Computed values

| crystal | system | theory | remark | result |
|---|---|---|---|---|
| reaction MoH2Cp2* + O* → MoH2(Cp)* + cyclo[CH(O)CHCHCHCH]* on Mo(321) | - | harmonic transition-state theory on rev-vdW-DF2 | this method missed its lab check on barriers; an adsorbate's ring lies on the surface, and has nearly left its metal; the path's real top is probably higher; only an estimate, as no saddle converged | log10 of the forward rate constant in site⁻¹ s⁻¹ at 200 °C and unit coverages -11.5; log10 of the forward rate constant in site⁻¹ s⁻¹ at 300 °C and unit coverages -7.3; log10 of the forward rate constant in site⁻¹ s⁻¹ at 400 °C and unit coverages -4.3 |
| reaction Ru(C6H6)(chd)* → Ru(chd)* + C6H6* on Al-terminated RuAl(100) precovered with 14.9 Al per nm² | 1.61 nm² cell, chd: 1,3-cyclohexadiene | harmonic transition-state theory on RPBE//rev-vdW-DF2 | the barrier may be too high, as the path starts above the reactants' lowest state; the layer is metastable; DFT didn't follow the whole path; may be too fast, as any rise to the separated fragments isn't counted; the reactant is unbound in this method, so this means little | log10 k_fwd (s⁻¹) at 200 °C -4.6; log10 k_fwd (s⁻¹) at 300 °C -1.8; log10 k_fwd (s⁻¹) at 400 °C 0.2 |
| Nb(CH3)3Cl2(a) → Nb(CH3)2Cl2(a) + CH3(a) on Si-terminated NbSi2(10-12) with 6.5 adsorbed CH3 per nm² | slab cell with a surface area of 1.53 nm² | harmonic transition-state theory on optB88-vdW//rev-vdW-DF2 | the same calculation in rev-vdW-DF2 missed its lab check on clean surfaces' barriers; the surface itself rearranges; the barrier may be far too high, as the path may not begin at the reactant's lowest pose; the saddle has no imaginary mode on a rigid slab; the layer rearranges into a higher form than its reference, and a lower one may exist; may include a further rebuilding of the surface; may be too fast, as any rise to the separated fragments isn't counted | log10 k_fwd (s⁻¹) at 200 °C -11.4; log10 k_fwd (s⁻¹) at 300 °C -8.1; log10 k_fwd (s⁻¹) at 400 °C -5.8 |
| the reaction CFO* → CF* + O* on Rh(100) | - | harmonic transition-state theory on rev-vdW-DF2 | this method missed its lab check on barriers | log10 k_fwd (s⁻¹) at 200 °C 1.8; log10 k_fwd (s⁻¹) at 300 °C 3.8; log10 k_fwd (s⁻¹) at 400 °C 5.2; log10 of the reverse rate constant in s⁻¹ at 300 °C, per site at unit coverages 2.1 |